First-principles data

GaCuGeS$_{4}$ in #82 | r²SCAN | phonon frequency with the largest IR intensity: 314 cm-1 | IR intensity of the strongest mode: 728 km/mol per formula unit | summed intensity of all IR-active modes per unit volume: 12.78 km/mol per Å³ | IR intensity ratio I$_{max}$/ΣI: 41 % | highest zone-centre vibrational wavenumber excluding the longitudinal-optical (LO) shift: 396 cm-1
Na$_{2}$GeTeO$_{6}$ in #163 | r²SCAN | density ρ: 4.77 g/cc | energy relative to the most stable decomposition products: -54 meV per atom | crystal binding energy relative to isolated atoms: 4.22 eV/atom
CdBiSe$_{2}$Br in #62 | HSE06+D3 | calculated minimum vertical gap between the valence and conduction bands: 2.27 eV | density ρ: 7.13 g/cc | energy relative to the most stable decomposition products: -11 meV per atom
wurtzite GaN in #186 | r²SCAN+rVV10 | total magnetic moment per atom: 0.0 Bohr magnetons per atom
VLi$_{2}$F$_{6}$ in #136 | r²SCAN (remark: the magnetic order is undecided) | largest atomic magnetic moment: 0.77 μ_B | μ_0M_s: 0.13 T | magnetic energy difference ΔE = E$_{other}$ − E$_{FM}$ (lowest-energy other order): 1 meV per magnetic atom
SnK$_{2}$O$_{3}$ in #62 | TASK | excess of the minimum direct energy gap over E$_{g}$ (DFT, TASK functional): 0.00 eV
zinc-blende GaP in F-43m | Boltzmann equation in the hybrid HSE06 | relative coherence contribution to the lattice thermal conductivity at 300 K (BTE, HSE06): 0.38 % | anisotropy factor κ$_{lat}$(max)/κ$_{lat}$(min) at T = 300 K from the BTE with the HSE06 hybrid functional: 1.00 | min. principal κ$_{L}$ (300 K, BTE, HSE06): 106.38 W/(m·K) | mean relative phonon linewidth at 300 K (HSE06): 0.6 % | average lattice thermal conductivity at 300 K (HSE06): 106.38 W/(m·K); vs observed: thermal conductivity = 0.77 W/(cm K) (cubic, 300 K)
GaInZnTe$_{4}$ in #82 | HSE06, on the structure from r²SCANh | ion-clamped dielectric constant from the HSE06 hybrid functional: 8.26
Mg2GeO4 in Fd-3m | HSE06 | total magnetic moment per atom: 0.0 Bohr magnetons per atom
InV$_{5}$C$_{2}$ in #71 | r²SCAN | calculated bandgap: 0.0 eV
kesterite Cu2ZnSiS4 in I-4 | strained cells' levels (r²SCAN, without spin-orbit coupling) | deformation potential constant E$_{1}$ for electrons: 7.0 eV
HP-SnPdLa | r²SCAN+rVV10 | shear modulus G: 43 GPa | modulus of elasticity in tension: 112 GPa
CaMgSn2As4 in I-4 | r²SCAN+rVV10 | total magnetic moment per atom: 0.0 Bohr magnetons per atom
hausmannite (Mn$_{3}$O$_{4}$) | r²SCANh | total magnetic moment per atom: 0.0 Bohr magnetons per atom; vs observed: saturation moment per atom = 0.267 μB (in a field of 10 kOe)
(10-11)-oriented SnTi$_{2}$O$_{6}$ surface in #162 | r²SCAN+rVV10 | surface energy: 1.2 J m-2
MnBa$_{2}$TeO$_{6}$ in #225 | Boltzmann equation in r²SCAN+U (remark: without scattering by spins) | lattice thermal conductivity anisotropy κ$_{max}$/κ$_{min}$ at 300 K (r2SCAN+U, BTE): 1.00 | r2SCAN+U BTE phonon thermal conductivity κ$_{ph}$ in the direction of poorest heat conduction at 300 K: 5.94 W/(m·K) | isotropically averaged lattice contribution to the thermal conductivity at 300 K (DFT+U, r2SCAN functional): 5.90 W/(m·K)
ordered Mg$_{0.5}$Cd$_{0.5}$Te in #122, temperature: 600, bands: hse06, carriers: electrons, doping: 19 | phonons at Γ and the response to a field (r²SCAN) | DC dielectric constant specified in the AMSET settings: 8.8 | polar phonon effective energy ħω_eff: 23 meV
LaCoPO in P4/nmm, temperature: 300, mass of: O, mass: 64.0 | Boltzmann equation in the hybrid HSE06, with O's mass set to 64 | average phonon linewidth-to-frequency ratio at 300 K from the HSE06 Boltzmann transport equation with the mass of one element altered: 0.58 % | relative coherence contribution to the lattice thermal conductivity at 300 K (BTE, HSE06, mass of one element modified): 0.62 % | relative contribution of four-phonon processes to the scattering of heat-carrying modes at 300 K, from the HSE06 Boltzmann transport equation with the atomic mass of one element modified: 8.0 % | 50% heat accumulation mean free path Λ$_{50}$ at 300 K from the Boltzmann transport equation (HSE06, mass substitution on one element): 34.1 nm
SnTiSb in #70 | GGA-PBEsol | density ρ: 7.55 g/cc | energy relative to the most stable decomposition products: -13 meV per atom | Fermi-level density of states: 0.56 per eV per atom
Bi$_{2}$Te$_{2}$Se in #166 | Boltzmann equation in r²SCAN+rVV10 (remark: relaxed again to a volume 8% larger than its try's) | fractional contribution of intermode tunnelling to κ$_{ph}$ at T = 300 K from the phonon Boltzmann equation in r2SCAN: 5.80 % | r2SCAN Boltzmann-transport lattice thermal conductivity anisotropy (highest/lowest direction) at 300 K: 3.29 | smallest principal value of the lattice thermal conductivity tensor at 300 K from the Boltzmann transport equation with r²SCAN: 0.74 W/(m·K) | mean relative phonon linewidth at 300 K (BTE, r2SCAN): 2.99 % | average lattice thermal conductivity at 300 K (r2SCAN+rVV10): 1.88 W/(m·K); vs observed: thermal conductivity = 0.013 W/(cm K) (300 K, lattice part, n-type)
FeCe₂O₅ in No. 62 | HSE06 | calculated minimum vertical gap between the valence and conduction bands: 0.34 eV
wurtzite MgSe in #186, temperature: 300 | HSE06 | highest principal lattice thermal conductivity at 300 K from the Peierls–Boltzmann equation with the HSE06 hybrid functional: 26.23 W/(m·K) | direction-averaged LTC in the isotopically pure limit at 300 K (phonon BTE at the HSE06 level): 25.73 W/(m·K) | fraction of the scattering of heat-carrying phonons arising from four-phonon (4ph) processes in an HSE06 Boltzmann transport calculation at 300 K: 18.0 % | cutoff MFP giving half of the total lattice thermal conductivity at 300 K by the BTE with the HSE06 hybrid functional: 85.5 nm | HSE06 lattice thermal conductivity in the a direction at 300 K from the phonon BTE: 22.18 W/(m·K) | κ$_{ph}$,b (300 K, HSE06 BTE): 22.18 W/(m·K)
Pt3Au2 in R-3m | G₀W₀@r²SCAN | G0W0 quasiparticle lifetime of electrons 2 eV above the Fermi level: 7.9 fs | inelastic mean free path (IMFP) of 2 eV electrons from G₀W₀: 10.2 nm | inelastic mean free path (IMFP) of 5 eV electrons from G₀W₀: 2.96 nm | G0W0 hole lifetime at 2 eV: 2.9 fs | hole λ$_{inel}$ (2 eV, G₀W₀): 1.1 nm
(40-1)-oriented Mo$_{4}$Nb surface in #12 | r²SCAN | surface energy: 2.9 J m-2